MAX-phase Ti$_2$AlN(10-13) surface; DFT (r2SCAN); γ$_{surf}$: 2.19 J m-2
orthorhombic SnIrS$_4$ in Pbcm; r2SCAN+rVV10; atomic volume: 21.4 Å^3/atom
monoclinic Sc$_2$SnSe$_5$ in C2/m; r2SCAN+rVV10; calculated E$_g$: 0.71 eV
ZnAuF3 in Pca21; DFT (r2SCAN); E$_f$: -1.82 eV/atom
tetragonal AlTaSiO$_6$ in I4$_1$md; hybrid DFT (HSE06); net magnetic moment μ: 0.00 Bohr magnetons per atom
monoclinic Sc$_4$PtSi$_4$ in C2/m; DFT (r2SCAN); K$_0$: 119 GPa
ScGaO2 in P-1; DFT (r2SCAN); E$_f$: -2.70 eV/atom
La2NiInO6 in P21/c; DFT (r2SCAN); volumetric mass density: 7.04 g/cm^3; decomposition energy (negative if stable): 38 meV/atom; E$_{coh}$ per atom: 5.80 eV/atom
monoclinic CoPtGa$_2$Te$_6$ in P2$_1$/m; r2SCAN+rVV10; volumetric mass density: 7.22 g/cm^3; decomposition energy (negative if stable): 37 meV/atom; E$_{coh}$ per atom: 3.54 eV/atom; DOS at the Fermi level: 0.22 per eV per atom
tetragonal MnHf$_2$MoN$_2$ in P4mm; DFT (r2SCAN); atomic volume: 12.6 Å^3/atom
triclinic Fe$_3$Si$_4$O$_{12}$ in P-1; HSE06+D3; K$_{HSE06}$: 86 GPa; G$_{HSE06}$: 36 GPa; elastic modulus E at the HSE06 level: 94 GPa
monoclinic MnSi$_2$Bi in P2/m; r2SCAN+rVV10; volumetric mass density: 7.69 g/cm^3; decomposition energy (negative if stable): 115 meV/atom; E$_{coh}$ per atom: 4.00 eV/atom; DOS at the Fermi level: 0.20 per eV per atom